DFT results

| Compound | Symmetry | Method | Remark | Result |
|---|---|---|---|---|
| RuAl(110) on ZrO2(001) (tetragonal zirconia structure) | - | r2SCAN+rVV10 with HSE06 band edges | - | n-type Schottky barrier height 1.40 eV |
| Cmcm Nb2B3(010) on P21/c HfO2(11-1) | - | r2SCAN+rVV10 | - | shortest film–substrate distance 2.18 Å; dipole potential step across the interface 0.235 eV |
| Pnma CaTiO3(100) on R-3c LaAlO3(10-14) | - | r2SCAN+rVV10 with HSE06 band edges | - | valence-band edge of CaTiO3 above that of LaAlO3 -0.356 eV; conduction-band edge of CaTiO3 above that of LaAlO3 -1.67 eV |
| I41/a CaMoO4(001) on P4/mmm K2PdCl4(001) | - | r2SCAN+rVV10 | - | ideal work of separation 0.183 J/m^2; shortest film–substrate distance 2.75 Å; dipole potential step across the interface 0.199 eV |
| Fm-3m KF(100) on I4/mmm Ba2ZrS4(001) | - | r2SCAN+rVV10 | - | ideal work of separation 0.359 J/m^2; shortest film–substrate distance 2.65 Å; dipole potential step across the interface -1.53 eV |
| β-Ga2O3/β-Ga0.5Al1.5O3 heterojunction grown on β-Al0.5Ga1.5O3(010) | - | a dielectric-dependent hybrid+SOC | - | conduction-band edge of β-Ga0.5Al1.5O3 above that of β-Ga2O3 1.49 eV; calculated E_g(β-Ga2O3) 5.16 eV; calculated E_g(β-Ga0.5Al1.5O3) 6.78 eV |
| Fm-3m Co2MnSi(110) on P4/nmm NdOCl(001) | - | r2SCAN+rVV10 | this method failed a lab check: work of separation | ideal work of separation 0.363 J/m^2 |
| C(110) [Fd-3m]/SrMg2N2(0001) [P-3m1], coincidence cell 2 | - | r2SCAN+rVV10 with HSE06 band edges | - | valence-band edge of C above that of SrMg2N2 -1.13 eV; conduction-band edge of C above that of SrMg2N2 1.23 eV |
| BaF2(111) [Fm-3m] on a BN(0001) [P63/mmc] substrate | - | r2SCAN+rVV10 | - | ideal work of separation 0.315 J/m^2; shortest film–substrate distance 2.74 Å; dipole potential step across the interface 0.0237 eV |
| Y3Zr3NiSb2 | #189 | GGA-PBEsol | - | bulk modulus K 84 GPa |
| Ta4NiP | Pmc21 | r2SCAN meta-GGA | - | work of adhesion W_ad on Cu(111) (r2SCAN) 3.38 J/m^2; ratio of work of adhesion to work of cohesion for the interface with Cu(111) (DFT-r2SCAN) 1.08 |
| MnHf3N4 | Pm-3m | r2SCAN meta-GGA | - | largest site-resolved magnetic moment 3.96 μ_B; μ_0M 0.00 T; Fermi-level spin polarization magnitude 0.00 % |
| La2BiO2(101) [I4/mmm] deposited on BaO(100) [Fm-3m] | - | r2SCAN+rVV10 with HSE06 band edges | this method failed a lab check: a barrier's change between two metals on one substrate | n-type Schottky barrier height 0.944 eV; p-type Schottky barrier height 2.28 eV |
| amorphous Al2Ti2O7 on a GaN substrate | - | dielectric-dependent PBE0 | a learned potential made the glass | calculated E_g (insulator) 5.57 eV |
| Ru(0001)/C-ended MoC(0001) interface | - | r2SCAN+rVV10 | - | ideal work of separation 6.78 J/m^2; work of adhesion W_ad (at most 2γ_metal) 6.48 J/m^2; Young contact angle θ_Y 0 °; interlayer distance at the interface 1.37 Å |
| Ge0.875Si0.125/Ge0.3125Si0.6875 heterojunction grown on Si0.75Ge0.25(001) | - | HSE06+SOC | - | conduction-band edge of Ge0.3125Si0.6875 above that of Ge0.875Si0.125 -0.232 eV; valence-band edge of Ge0.875Si0.125 above that of Ge0.3125Si0.6875 0.587 eV; calculated E_g(Ge0.875Si0.125) 0.654 eV; calculated E_g(Ge0.3125Si0.6875) 1.01 eV |
| Co(110) [Fm-3m] on a CuI(110) [F-43m] substrate | - | r2SCAN+rVV10 | - | shortest film–substrate distance 2.46 Å; dipole potential step across the interface 0.575 eV |
| InAs(001) contacted by Sr | - | r2SCAN meta-GGA | - | areal energy density of the interface -3.70 J/m^2 |
| monolayer GaS on graphite | - | r2SCAN+rVV10 with HSE06 band edges | this method failed a lab check: a barrier's change between two contacts, against spectra | n-type Schottky barrier height 1.00 eV; p-type Schottky barrier height 2.27 eV |
| W(110)/ZrO2-ended BaZrO3(001) interface | - | r2SCAN+rVV10 | - | interlayer distance at the interface 1.76 Å |
| Ir(111)/corundum-structured Al2O3(01−12) interface | - | r2SCAN+rVV10 | this method failed a lab check: a work of adhesion's change between two substrates | ideal work of separation 1.38 J/m^2; work of adhesion W_ad (at most 2γ_metal) 1.38 J/m^2; Young contact angle θ_Y 122 ° |
| SrF2(111) [Fm-3m]/MgTe2O5(010) [Pbcn] | - | r2SCAN+rVV10 with HSE06 band edges | - | valence-band edge of SrF2 above that of MgTe2O5 -3.46 eV; conduction-band edge of SrF2 above that of MgTe2O5 2.34 eV |
| TiGe2(001) [Fddd] on a CaSe(100) [Fm-3m] substrate | - | r2SCAN+rVV10 | - | shortest film–substrate distance 2.70 Å; dipole potential step across the interface 1.14 eV |
| Rh(111)/N-ended MoN(11−20) interface | - | r2SCAN+rVV10 | - | ideal work of separation 2.53 J/m^2; work of adhesion W_ad (at most 2γ_metal) 2.53 J/m^2; Young contact angle θ_Y 93.1 °; interlayer distance at the interface 0.993 Å |